germanium (100) surface in the 2×1 reconstruction with one hydrogen atom bonded to each dimer atom, surface Ge atom (bonded to 3 Ge, and to Si of the adsorbate; 0.1 Å above the adsorbate-free surface's top heavy atom) beside the adsorbed product of the step Ge-H* + SiH2(NEt2)2 → Ge-SiH2(NEt2)* + HNEt2, surface coverage 0.78 nm⁻² by r2SCAN+rVV10 (remark: the product may have lower forms) => shortest Ge–Ge bond 2.46 angstrom, longest Ge-Ge bond distance 2.50 angstrom, Ge–Si(ads) bond length 2.40 angstrom